GGA-PBEsol run on Ca2MgCdF8 in Pmm2 finished: electron effective mass = 0.61 m_0
r²SCAN run on SnGe4CSi14 in P1, triclinic finished: electron effective mass = 0.28 m_0